Simulation summary

tetragonal rutile VO2 | PBEsol | lattice constant a 4.554 Å | lattice constant c 2.816 Å | density 4.717 g/cm³ | mean distance to the nearest neighbour 1.913 Å; vs expt.: a = 4.556, c = 2.86 Å (rutile, high-temperature form), density 4.65 g/cm³ (tetragonal, theoretical density)